Simulation summary

formula	space group	theory	ρ_calc [g/cm³]	mean nearest-neighbor separation [Å]	unit-cell edge length a [Å]	unit-cell parameter c [Å]	mean Zr-site bond distance (CN = 12) [Å]
Zr2Cd	I4/mmm	GGA-PBE	7.274	3.092	3.092	14.08	3.160